DFT results

We ran r²SCAN+rVV10 on (cyclopentadienyl)trimethoxohafnium adsorbed on a full inhibitor layer of acetic acid (bound by AcOH → C2H3O2* + ½ H2; 7.4 per nm²), less one molecule per cell, on clean W(110) surface (in-plane cell area 1.48 nm²) and found that its shortest distance from the molecule's H to an inhibitor's H is 2.38 Å and its height of the precursor's Hf above the undisturbed layer's top heavy atom is 3.7 Å.